First-principles data

- TaVN$_{2}$ (space group P4/mmm), at 2.5 GPa: DFT-LDA V/N 9.4 Å³/atom